Simulation summary

| compound | symmetry | method | remark | energy relative to the composition-weighted average of AuSn and NiSn in their P63/mmc forms [meV/atom] |
|---|---|---|---|---|
| NiAu5Sn6 | R-3 | r2SCAN+rVV10 | doubtful | 10.22 |